Relaxed structures from a DFT study of SiHCl3 adsorbed on bare β-Si3N4(0001)

They can include metastable forms and reference structures, such as a clean host or a free molecule. Learned potentials proposed many of the starting structures, and made any amorphous part.

A slab (Cl3H19N60Si46), relaxed in r2SCAN+rVV10 with the first 60 atoms held:
128
Lattice="13.1581 0 0 -6.5791 11.3953 0 0 0 28" pbc="T T F"
H 10.907 0.976 5
H 6.859 1.361 5
H 1.971 1.461 5
H 4.328 4.775 5
H 0.28 5.159 5
H 8.55 5.26 5
H -2.251 8.573 5
H 6.859 8.957 5
H 1.971 9.058 5
H 4.546 1.866 5.36
H -0.657 2.727 5.36
H 9.268 3.005 5.359
H -2.033 5.664 5.36
H 5.922 6.525 5.36
H 2.689 6.803 5.359
H 4.546 9.463 5.36
H -0.657 10.323 5.36
H -3.89 10.602 5.359
N 8.772 0 6.197
Si 10.487 0.212 6.197
Si 7.731 1.379 6.197
Si 1.52 2.207 6.197
N -0.203 2.392 6.197
N 4.609 2.426 6.197
N 8.752 2.779 6.197
N 2.193 3.798 6.197
Si 3.908 4.011 6.197
Si 1.152 5.177 6.197
Si 8.099 6.006 6.197
N -1.97 6.225 6.197
N 6.376 6.191 6.197
N 2.173 6.577 6.197
N -4.386 7.597 6.197
Si -2.672 7.809 6.197
Si 7.731 8.975 6.197
Si 1.52 9.804 6.197
N -0.203 9.989 6.197
N 4.609 10.023 6.197
N -4.406 10.375 6.197
N 4.386 0 7.649
N 10.985 1.02 7.649
N 1.97 1.372 7.649
N 6.782 1.406 7.649
Si 5.059 1.591 7.649
Si -1.152 2.42 7.649
Si 9.251 3.586 7.649
N -2.193 3.799 7.649
N 4.406 4.818 7.649
N 0.203 5.205 7.649
N 8.549 5.171 7.649
Si -1.52 5.389 7.649
Si 5.427 6.218 7.649
Si 2.672 7.384 7.649
N 4.386 7.597 7.649
N -2.173 8.617 7.649
N 1.97 8.969 7.649
N 6.782 9.003 7.649
Si 5.059 9.188 7.649
Si -1.152 10.017 7.649
Si -3.908 11.183 7.649
Si 10.496 0.188 9.063
Si 7.736 1.408 9.103
Si 1.487 2.21 9.069
N -0.227 2.375 9.105
N 4.641 2.416 9.106
N 8.734 2.816 9.112
N 2.193 3.797 9.121
Si 3.919 3.987 9.069
Si 1.159 5.195 9.071
Si 8.079 6.011 9.072
N -1.927 6.22 9.11
N 6.351 6.159 9.109
N 2.159 6.608 9.105
N -4.379 7.609 9.124
Si -2.646 7.785 9.1
Si 7.746 9.002 9.072
Si 1.503 9.807 9.08
N -0.227 9.969 9.125
N 4.638 10.008 9.109
N -4.419 10.421 9.117
N 2.19 11.392 9.116
N 10.94 1.04 10.508
N 2 1.44 10.547
N 4.312 4.84 10.535
N 0.218 5.118 10.531
N 8.613 5.238 10.529
N 6.804 8.929 10.539
N 1.988 8.989 10.547
N 4.367 0.01 10.634
N 6.793 1.327 10.569
Si 5.072 1.602 10.626
Si -1.174 2.428 10.62
Si 9.236 3.596 10.647
N 10.953 3.798 10.583
Si -1.526 5.38 10.638
Si 5.416 6.202 10.633
Si 2.68 7.372 10.62
N 4.387 7.59 10.589
N -2.218 8.63 10.582
Si 5.073 9.172 10.627
Si -1.207 10.033 10.571
Si -3.942 11.211 10.643
Si 10.476 0.019 11.756
Si 1.309 2.36 11.793
Si 3.824 3.801 11.779
Si 1.331 5.262 11.79
Si 7.922 6.146 11.776
Si -5.205 9.034 11.781
Si 7.84 1.501 11.937
Si -2.638 7.633 11.937
Si 1.565 9.891 11.894
N -0.27 2.377 12.043
N 4.558 2.404 12.011
N 8.697 2.862 12.039
N -1.89 6.212 12.032
N 6.339 6.16 12.033
N 2.187 6.594 12.028
N -0.156 10.012 11.997
N 4.588 9.987 12.02
N -4.434 10.417 12.038
N 8.821 0.048 12.143
N 8.77 7.58 12.23
N 2.154 3.806 12.265
Si -0.421 10.161 13.671
Cl 6.607 1.065 13.759
Cl -2.173 8.807 13.804
Cl 1.564 9.09 13.951
H -0.642 10.359 15.107

A slab (Cl3H19N60Si46), relaxed in r2SCAN+rVV10 with the first 60 atoms held:
128
Lattice="13.1581 0 0 -6.5791 11.3953 0 0 0 28" pbc="T T F"
H 10.907 0.976 5
H 6.859 1.361 5
H 1.971 1.461 5
H 4.328 4.775 5
H 0.28 5.159 5
H 8.55 5.26 5
H -2.251 8.573 5
H 6.859 8.957 5
H 1.971 9.058 5
H 4.546 1.866 5.36
H -0.657 2.727 5.36
H 9.268 3.005 5.359
H -2.033 5.664 5.36
H 5.922 6.525 5.36
H 2.689 6.803 5.359
H 4.546 9.463 5.36
H -0.657 10.323 5.36
H -3.89 10.602 5.359
N 8.772 0 6.197
Si 10.487 0.212 6.197
Si 7.731 1.379 6.197
Si 1.52 2.207 6.197
N -0.203 2.392 6.197
N 4.609 2.426 6.197
N 8.752 2.779 6.197
N 2.193 3.798 6.197
Si 3.908 4.011 6.197
Si 1.152 5.177 6.197
Si 8.099 6.006 6.197
N -1.97 6.225 6.197
N 6.376 6.191 6.197
N 2.173 6.577 6.197
N -4.386 7.597 6.197
Si -2.672 7.809 6.197
Si 7.731 8.975 6.197
Si 1.52 9.804 6.197
N -0.203 9.989 6.197
N 4.609 10.023 6.197
N -4.406 10.375 6.197
N 4.386 0 7.649
N 10.985 1.02 7.649
N 1.97 1.372 7.649
N 6.782 1.406 7.649
Si 5.059 1.591 7.649
Si -1.152 2.42 7.649
Si 9.251 3.586 7.649
N -2.193 3.799 7.649
N 4.406 4.818 7.649
N 0.203 5.205 7.649
N 8.549 5.171 7.649
Si -1.52 5.389 7.649
Si 5.427 6.218 7.649
Si 2.672 7.384 7.649
N 4.386 7.597 7.649
N -2.173 8.617 7.649
N 1.97 8.969 7.649
N 6.782 9.003 7.649
Si 5.059 9.188 7.649
Si -1.152 10.017 7.649
Si -3.908 11.183 7.649
N 8.762 0 9.113
Si 10.489 0.188 9.068
Si 7.722 1.391 9.115
Si 1.489 2.21 9.072
N -0.237 2.369 9.115
N 4.651 2.421 9.106
N 8.735 2.805 9.127
N 2.192 3.801 9.123
Si 3.925 3.99 9.076
Si 1.168 5.207 9.073
Si 8.064 6.012 9.075
N -1.932 6.208 9.115
N 6.348 6.157 9.109
N 2.162 6.618 9.113
N -4.382 7.597 9.111
Si -2.658 7.782 9.07
Si 7.751 9.002 9.07
Si 1.492 9.803 9.069
N -0.228 9.961 9.107
N 4.657 10.023 9.112
N -4.418 10.42 9.112
N 10.874 1.056 10.538
N 2.011 1.44 10.541
N 4.318 4.852 10.539
N 0.224 5.131 10.543
N 8.605 5.233 10.526
N -2.249 8.63 10.535
N 6.825 8.922 10.538
N 2.05 9.034 10.527
N 6.812 1.387 10.6
Si 5.062 1.587 10.629
Si -1.167 2.398 10.638
Si 9.246 3.628 10.574
N 10.95 3.792 10.645
Si -1.503 5.387 10.64
Si 5.434 6.211 10.647
Si 2.69 7.41 10.63
N 4.404 7.599 10.598
Si 5.096 9.178 10.634
Si -1.162 10.003 10.628
Si -3.905 11.212 10.636
N -2.187 11.393 10.586
Si 1.336 2.364 11.791
Si 3.835 3.813 11.784
Si 1.355 5.288 11.797
Si -2.704 7.594 11.791
Si -5.193 9.067 11.782
Si 1.367 9.953 11.773
Si 3.872 11.355 11.759
Si 7.973 6.098 11.874
N -0.246 2.364 12.04
N 4.528 2.396 11.998
N 6.372 6.129 12.028
N -1.935 6.208 12.041
N 2.181 6.636 12.034
N -0.215 9.936 12.008
N 4.686 10.008 12.033
N -4.399 10.432 12.038
Si 7.699 1.391 12.075
N 8.608 2.885 12.085
N 8.801 0.005 12.191
N -4.372 7.617 12.243
N 2.16 3.825 12.264
H 8.938 5.268 13.004
Si 8.857 3.8 13.5
Cl 6.655 1.215 13.798
Cl 10.623 3.453 14.392
Cl 7.444 4.097 14.903
